Ba(OH)₂·H₂O (No. 26), (120) slab, top layer H, then a half layer of O₂H₂, a half layer of O₂H₂, O, Ba, H and H by r2SCAN+rVV10 → surface energy 0.55 J/m2
melilite-type Na₂LiBe₂F₇, (100) slab, top layer F, then Na by r2SCAN meta-GGA → outer atoms move out from slab middle (F) -0.29 Å
magnesium manganese telluride Mg₂MnTe₃ (No. 9), (010) slab, top layer MgMnTe₂, then Mg₂Te₂ by r2SCAN+rVV10 → surface energy 0.50 J/m2
palladium tin silicide Pd₅SnSi (No. 123), (100) slab, top layer a half layer of Pd₂Sn, then Pd₃Si by r2SCAN meta-GGA → surface energy 1.57 J/m2
BaFe₀.₅Ir₁.₅P₂ (No. 139), randomly mixed alloy by r2SCAN meta-GGA → mean sizes of spin moments in atomic spheres (Fe) 0.77 μB
FeVO4·H2O (P-1), (1-10) surface, ending in H (out of H2O) over OH (out of H2O) and O, from the bulk band edges by r2SCAN+U → ionization potential 7.50 eV
CsNaTe (P4/nmm), Sr on Cs's site, in the growth that favours it most by r2SCAN+rVV10 with HSE06 band edges → formation energy with Fermi level in mid gap 0.07 eV
intermetallic Sr₆IrZn (No. 12) by r2SCAN+rVV10 → formation energy -0.09 eV/atom
m-hafnium oxide, sulfur-lutetium pair (S_O–Lu_Hf) by HSE06 hybrid DFT (remark: a level of Lu_Hf–S_O may be missing; shallow levels aren't counted) → lowest stable charge -1 e
sodium stannate (No. 15), (101) slab, top layer O, then Na₂SnO, from the bulk band edges by r2SCAN meta-GGA → electron affinity 2.31 eV
lead zirconate (No. 55), substitutional europium on the lead site (Eu_Pb), site 4h at 0.19 0.12 0.5, in the growth that favours it most by r2SCAN with HSE06 band edges → formation energy with Fermi level at valence band top (charge +5) -2.73 eV
Rb₅GeP₃ (No. 62), (100) slab, top layer Rb, then Rb by r2SCAN+rVV10 (remark: The ionisation energy lies outside the usual range, so it may be wrong) → empty surface states below conduction bottom 0.44 eV, tensile surface stress averaged over directions 0.2 N/m